DFT results

1. clean Mo(110), MoCl5 adsorbed on a full inhibitor layer of hexanethiol (bound by HexSH → C6H13S* + ½ H2; 5.9 per nm²), lateral cell area: 1.54 nm²: r2SCAN+rVV10 (remark: the adsorbed precursor is ionized, so this holds only at about one per cell) d<sub>min</sub>(Mo_molecule–H_inhibitor) 2.79 angstrom, precursor Mo height above the top non-hydrogen atom of the undisturbed layer 3.0 angstrom, net Bader charge of the adsorbed molecule -0.59 e
2. hydroxylated rutile SnO<sub>2</sub> (110) slab with 4.7 terminal OH/nm² and 4.7 bridging OH/nm², MoO2Cl2 adsorbed on a full inhibitor layer of (dimethylamino)trimethylsilane (bound by SiMe3(NMe2) + H* → SiC3H9* + C2H7N; 2.3 per nm²), lateral cell area: 1.29 nm²: r2SCAN+rVV10 (remark: sensitive to the slab's thickness) d<sub>min</sub>(Mo_molecule–H_inhibitor) 2.99 angstrom, precursor Mo height above the top non-hydrogen atom of the undisturbed layer 1.6 angstrom, net Bader charge of the adsorbed molecule -0.02 e